DFT results

formula  space group  system  method  remark  result
alpha-quartz SiO₂  -  Si-site Al adjacent to an O vacancy (Al_Si–V_O), defect charge +1, C1 point symmetry  DFT (r2SCAN)  -  mean distance from Al to 3 O neighbours (for the defect's Al) 1.676 Å; net spin moment 0 μB
Ge:Ga (Fd-3m, [Ga] = 6.8×10²⁰ cm⁻³, 1.56% of Ge sites)  -  periodic arrangement of neutral dopant atoms, undoped bulk r2SCAN cell dimensions, without spin-orbit coupling, E_CBM evaluated at L  TASK on r2SCAN geometries  not checked against measurements  band velocity relative to the undoped band's (corrected for the array's band folding, at the Fermi surface) 1; spectral weight kept by the unfolded band (at the Fermi surface) 96 %; share of the band on Ga (at the Fermi surface) 2.8 %; share of the band on the replaced atom before doping (at the Fermi surface) 1.6 %
Hf₀.₅Zr₀.₅O₂ in the tetragonal P42/nmc structure with Ca replacing 3.12% of the cations, charge-balanced by vacancies on 1.56% of the O sites  -  epitaxially strained to the (001) plane of the polar phase at 0% biaxial strain, in its own lowest-energy orientation, single Zr₁₆Hf₁₅CaO₆₃ SQS  DFT-PBEsol  not checked against measurements  mean optical permittivity 5.29
zinc-blende InAs  F-43m  interstitial Cu, charge +1, no free-carrier scattering, 1e20 defects/cm³  HSE06 (partly with r2SCAN force constants) + T-matrix and Boltzmann transport  the same calculation in r2SCAN missed its lab check on dopants that give free carriers; the defect's scattering is probably a little low; rough, as an atom is too loosely held to be harmonic  lattice thermal conductivity at 300 K (free paths limited by boundaries to 20 nm) 2.92 W/(m K); lattice thermal conductivity at 300 K (free paths limited by boundaries to 100 nm) 5.95 W/(m K); lattice thermal conductivity at 300 K (free paths limited by boundaries to 1000 nm) 11.3 W/(m K)
gas-phase protolysis Ir(MeCp)(chd) + CH3OH → Ir(CH3O)(chd) + MeCpH  -  MeCpH: 1-methylcyclopentadiene, chd: 1,3-cyclohexadiene  PW6B95-D3(BJ)//ωB97X-D3(BJ)  the same calculation in ωB97M-V missed its lab check on transition metals' reaction enthalpies  reaction enthalpy at 298 K 172.5 kJ/mol
Pt_4 cluster adsorbed on Ti(0001)  -  most stable flat-lying geometry  DFT-PBEsol  includes a change of the slab's own moment; the program warned about an electronic state; the slab's magnetism may be an artefact  shortest Pt-Pt distance within the cluster 2.67 Å; shortest distance to a surface Ti atom 2.38 Å; net Hirshfeld spin moment on the cluster 0.0 μB; adhesion energy against the free cluster frozen in this shape (positive if bound) 23.14 eV
atomic I adsorbed on Si-terminated TaSi2(10-12) precovered with 6.5 I per nm²  -  cell cross-section 1.53 nm^2  rev-vdW-DF2  this method missed its lab check on clean surfaces; the search may have missed a lower arrangement of the layer  adsorption energy (negative if bound) -1.36 eV
polar o-phase HfO₂ with Ce replacing 6.25% of the cations plane by plane, in adjacent cation planes normal to its b axis  -  unstrained Hf₃₀Ce₂O₆₄ supercell  r2SCAN+rVV10  -  density 10.285 g/cm³; effective polar phonon frequency 303 cm-1
(Mg, Zr) co-doped layered hexagonal GaN with 12.5% Mg and 12.5% Zr on the cation sites, layers held flat  -  zero stress, one Ga₃₆Mg₆Zr₆N₄₈ special quasirandom structure (SQS)  DFT (r2SCAN)  not checked against measurements  lattice constant a 3.397 Å; lattice constant c 4.669 Å
h-BN (monolayer, free-standing), defect: Na_B  -  -  rev-vdW-DF2  the conduction band edge is a weakly bound state; such values missed their lab check  transition level below conduction band (0/-1) 1.94 eV; transition level below conduction band (-1/-2) -0.41 eV
aqueous Nb–N bond cleavage by H₂O₂ (O–O bond intact) in the NbO(OH)₂-NHNbO(OH)₂ cluster model of an oxidized niobium nitride surface  -  3 additional explicit waters, etchant concentration 1 mol/L, via initial coordination of the entering group to the metal  LC-ωPBE-D3(BJ)/SMD//B3LYP-D4  this method missed its lab check; no saddle was found, so a constrained structure stands in for it; in ωB97M-V/SMD it lies below a neighboring minimum, so is no barrier from that side; includes the metal's uptake of water; the metal may hold too few waters; forms with a further bridge, which can be much lower, were left out  Gibbs energy of the third transition state relative to the separated reactants (Nb-N breaks, 25 °C) -38.6 kJ/mol
zinc-blende SiGe  -  Si-site C adjacent to a Si vacancy (C_Si–V_Si), an ordered alloy, charge +1, spin 1/2, about Cs symmetry, nucleus: Si with 4 Ge at 2.40 to 2.42 Å, 6.33 Å from the atom with the most spin  PBEsol on HSE06 geometries  sensitive to the k-mesh; the isotropic part lacks core polarization  isotropic ²⁹Si hyperfine coupling a -5.04 MHz; axial ²⁹Si hyperfine coupling b (A∥ = a + 2b) -3.78 MHz
intermediate 2 of the Si(NH₂)₃-N(SiH₃)₂ + H₃PO₄ reaction (Si–N cleavage, aqueous, silicon nitride cluster model)  -  3 further explicit waters, etchant at 1 mol/L, associative path; at this point: adduct  B3LYP-D4/C-PCM  -  Si-N distance (bond to the leaving group) 1.748 Å; Si-O distance (new bond) 1.664 Å; angle between the new bond and the bond to the leaving group 111 degrees
the reaction acac* → CH3C(O)CHC(CH2)O* + H* on Rh(111)  -  acac: acetylacetonate  rev-vdW-DF2  -  C-H distance in the transition state (breaking bond) 1.42 Å; magnitude of the transition state's imaginary frequency (rigid slab) 730 cm-1; net Bader charge on the adsorbate in the transition state -0.60 e; zero-point correction to the forward barrier -0.14 eV
amorphous SiBCN with 8% H (modelled as Si28B24N54C8H10)  -  one H2 molecule, at one cell's bottleneck, in a ring of 3 Si, 4 B, 1 C and 6 N atoms, centred 1.54 Å from the nearest atom of the undisturbed glass, closest contact H to H 1.79 Å, at the transition state  r2SCAN+rVV10  the glass is a bond-switching model; for the intact gas, which may also react with the glass  Bader charge of the molecule -0.01 e; bond length in the molecule 0.741 Å; largest displacement of an atom of the glass 0.24 Å; strain energy of the glass 0.11 eV
a-InGaZnO (In:Ga:Zn = 2:1:2)  -  O atom (bonded to 2 In and 1 Zn; 3.44 Å from the defect) at an O vacancy (charge +2; the missing O was bonded to 1 In and 3 Zn; nearest metals Zn at 1.8 Å, Zn at 2.7 Å, In at 3.1 Å, Zn at 3.5 Å and Ga at 3.6 Å)  DFT (r2SCAN)  not checked against measurements; a learned potential made the glass; includes a lasting rearrangement of the glass; without the cell's charged background, about 0.2 eV higher per unit of positive charge; with the core hole its sign may differ  initial-state O 1s binding-energy shift (relative to its element's mean in the defect-free film) -0.40 eV; initial-state O 1s binding-energy shift (relative to the same atom without the defect) -0.18 eV